Simulation summary

compound	space group	theory	result
orthorhombic Sr$_3$P$_3$O$_{10}$Cl	Pnma, #62	r²SCAN	occupation n_3p per P atom 1.1; P 3p-band center vs. VBM (occupied states) -5.29 eV; occupation n_2p per O atom 5.1; O 2p-band center vs. VBM (occupied states) -2.76 eV; occupation n_3p per Cl atom 5.8; Cl 3p-band center vs. VBM (occupied states) -0.65 eV
rhombohedral Mn$_3$B$_7$O$_{13}$F	R3c, #161	r2SCAN+U	occupation n_3d per Mn atom 5.2; Mn 3d-band center vs. VBM (occupied states) -2.31 eV; occupation n_2p per B atom 1.1; B 2p-band center vs. VBM (occupied states) -6.62 eV; occupation n_2p per O atom 5.0; O 2p-band center vs. VBM (occupied states) -4.39 eV
monoclinic C$_{10}$H$_4$Cl$_2$N$_4$S$_4$	P2$_1$/c, #14	r2SCAN+rVV10	occupation n_3p per S atom 3.7; S 3p-band center vs. VBM (occupied states) -4.30 eV; occupation n_3p per Cl atom 5.0; Cl 3p-band center vs. VBM (occupied states) -4.32 eV
monoclinic CaCd$_2$IrO$_6$	P2$_1$/c, #14	r²SCAN	occupation n_4d per Cd atom 9.9; Cd 4d-band center vs. VBM (occupied states) -7.08 eV; occupation n_5d per Ir atom 6.0; Ir 5d-band center vs. VBM (occupied states) -4.89 eV; occupation n_2p per O atom 5.1; O 2p-band center vs. VBM (occupied states) -2.83 eV
Cu7GaSi2	I4/mmm	r²SCAN	occupation n_3p per Si atom 3.5; barycentre of the filled part of the Si 3p band referenced to the Fermi energy -3.98 eV
orthorhombic Ba$_{11}$InAs$_9$	Iba2, #45	r2SCAN+rVV10	occupation n_5p per Ba atom 6.0; Ba 5p-band center vs. VBM (occupied states) -13.41 eV; occupation n_5s per In atom 1.2; In 5s-band center vs. VBM (occupied states) -5.72 eV; occupation n_5p per In atom 2.0; occupation n_4s per As atom 1.8
rhombohedral PbMg(BO$_3$)$_2$	R$\bar{3}$, #148	r²SCAN	occupation n_6s per Pb atom 1.0; Pb 6s-band center vs. VBM (occupied states) -7.38 eV; occupation n_6p per Pb atom 0.9; Pb 6p-band center vs. VBM (occupied states) -4.14 eV; occupation n_2p per B atom 1.0; B 2p-band center vs. VBM (occupied states) -4.23 eV
monoclinic NaSnAsSe$_3$	P2$_1$/m, #11	r2SCAN+rVV10	occupation n_5s per Sn atom 1.8; Sn 5s-band center vs. VBM (occupied states) -5.90 eV; occupation n_5p per Sn atom 1.8; occupation n_4s per As atom 1.9; As 4s-band center vs. VBM (occupied states) -10.60 eV; occupation n_4p per As atom 2.7